Calculated properties

HSE06 predicts that K4ThO4 in C2/m has a volume of 21.1 Å^3/atom. r2SCAN-L predicts that a Mo-on-Ti substitution (Mo<sub>Ti</sub>) in Pd<sub>2</sub>V<sub>5</sub>Ti in P-4m2, tetragonal (1 out of 4) (remark: doubtful: it includes the strain energy of another functional's geometry) has a substitution energy of 0.68 eV. r2SCAN predicts that a neutral vacant Si site (Vac<sub>Si</sub>) (5-fold site) in PtBaSi<sub>3</sub> in I4mm, tetragonal (25-atom simulation cell) has a DOS within ~0.4 eV of E<sub>F</sub> of 0.311 states/eV per atom. HISS predicts that Pd<sub>9</sub>VHf<sub>2</sub> in P4/mmm, tetragonal has a DOS within ~0.4 eV of E<sub>F</sub> of 0.126 states/eV per atom, a spin polarization P close to the Fermi level of 5.04 % and a maximum local spin moment of 2.002 μB. AM05 gives a Nb-on-Cd substitution (Nb<sub>Cd</sub>) in wurtzite cadmium selenide (25% Nb doping) (remark: doubtful: the moment doesn't fit the electron count, so bands are partly filled on this k-mesh) a net magnetic moment of the simulation cell (spin only) of 2.385 μB and a maximum local spin moment of 1.284 μB. vdW-DF-C09 gives the SnInZn<sub>2</sub>Ba(100) surface in P4/nmm, tetragonal (t<sub>film</sub> = 7.0 Å) (remark: doubtful: it includes the strain energy of another functional's geometry) a surface energy σ of 1.04 J/m². r2SCAN gives Ti4InSiC2 in P-6m2 a unit-cell edge length a of 3.093 angstrom, a c-axis length of 13.45 angstrom, a crystallographic density D<sub>x</sub> of 5.340 g/cm^3, an average nearest-neighbor distance ⟨d<sub>NN</sub>⟩ of 2.298 angstrom and a shortest interatomic distance of 2.100 angstrom. HSE12 gives the (100) surface of LaPdAuSn2 in P4/nmm (6.9 Å film) (remark: doubtful: it includes the strain energy of another functional's geometry) a surface energy σ of 1.07 J/m². SOGGA predicts that the (10-10) surface of SrZn2 in P63/mmc (10.0 Å film) has a WF of 2.42 eV. PBEsol gives a neutral vacant Ti site (Vac<sub>Ti</sub>) (next to 8 Mo and 6 Ti) in MoTi in Pmmn, orthorhombic (Ti-rich limit, 32-atom supercell) a formation energy E<sub>f</sub> of 3.97 eV. PBEsol predicts that a neutral Zn vacancy (4-fold site) in ZnV2O4 in R3m (28-atom cell) has a DOS within ~0.4 eV of E<sub>F</sub> of 0.587 states/eV per atom, a spin polarization P close to the Fermi level of 82.60 %, a net magnetic moment of the simulation cell (spin only) of 14 μB and a maximum local spin moment of 1.497 μB. HSE06 predicts that the Ga<sub>2</sub>PtMg<sub>6</sub>(10-10) surface in P-62m, hexagonal (t<sub>film</sub> = 20.1 Å) has a WF of 3.88 eV. r2SCAN predicts that a neutral vacant O site (Vac<sub>O</sub>) (6-fold site) in GaBa<sub>3</sub>O<sub>5</sub> in I4/mcm, tetragonal (36-atom simulation cell) has a mean radial shift ⟨Δr⟩ of the defect's first neighbours (negative if inward) of 0.286 angstrom and a largest displacement of a host atom of 0.382 angstrom. BLYP gives Sr2Au2Al in Fdd2 a DOS within ~0.4 eV of E<sub>F</sub> of 0.579 states/eV per atom. PET-OMat-S (machine-learned potential) predicts that AlCuSeTe in Cc, monoclinic has a bulk modulus K of 56 GPa. r2SCAN gives the Al<sub>2</sub>Rh<sub>3</sub>W(110) surface in P4/mmm, tetragonal (t<sub>film</sub> = 12.1 Å) a DOS within ~0.2 eV of E<sub>F</sub> of 0.388 states/eV per atom. r2SCAN predicts that a neutral vacant Si site (Vac<sub>Si</sub>) in MnCu<sub>2</sub>SiS<sub>4</sub> in I-42m, tetragonal (32-atom simulation cell) has a net magnetic moment of the simulation cell (spin only) of 16 μB and a maximum local spin moment of 4.298 μB. PBEsol predicts that the (10-10) surface of Mg2Eu in P63/mmc (10.8 Å film) has an average nearest-neighbor distance ⟨d<sub>NN</sub>⟩ of 3.225 angstrom, a z<sub>max</sub> − z<sub>min</sub> of the slab's atomic positions of 9.009 angstrom and a shortest interatomic distance of 3.044 angstrom. r2SCAN gives a La-on-Ba substitution (La<sub>Ba</sub>) (10-fold site) in VBa<sub>3</sub>O<sub>5</sub> in I4/mcm, tetragonal (1 out of 12) a unit-cell edge length a of 7.229 angstrom, a c-axis length of 11.89 angstrom, a mean dopant–neighbour distance over the 10 closest atoms of 2.924 angstrom and an atomic volume change ΔΩ/Ω<sub>0</sub> of -1.039 %. PBEsol gives the Zn<sub>2</sub>CuRh<sub>3</sub>(010) surface in Cmmm, orthorhombic (t<sub>film</sub> = 18.9 Å) a DOS within ~0.2 eV of E<sub>F</sub> of 1.264 states/eV per atom. r2SCAN+D3(BJ) predicts that strontium zirconium selenide in Pnma, orthorhombic (remark: doubtful: it includes the strain energy of another functional's geometry) has an enthalpy of formation of -1.91 eV/atom. MS1 predicts that neutral antisite P on the Sb sublattice (P<sub>Sb</sub>) (site 4 of 7) in Ga<sub>4</sub>In<sub>4</sub>PSb<sub>7</sub> in Pm, monoclinic (32-atom simulation cell) has a theoretical gap between the highest occupied and lowest unoccupied levels of 0.000 eV. HSE06+D3(BJ) predicts that Nb<sub>2</sub>Se in P4/nmm, tetragonal (remark: doubtful: it includes the strain energy of another functional's geometry) has an enthalpy of formation of -0.64 eV/atom. r2SCAN gives the Ag<sub>2</sub>Ca<sub>3</sub>(100) surface in P4/mbm, tetragonal (t<sub>film</sub> = 8.0 Å) an average nearest-neighbor distance ⟨d<sub>NN</sub>⟩ of 2.938 angstrom, a z<sub>max</sub> − z<sub>min</sub> of the slab's atomic positions of 6.521 angstrom and a shortest interatomic distance of 2.755 angstrom.